Simulation summary

With DFT (PBEsol), we obtain for TiV2Sb [Ama2] (on the lattice of TiNb2Sb) an electronic density of states near the Fermi level (within about 0.2 eV) of 1.543 states/eV per atom.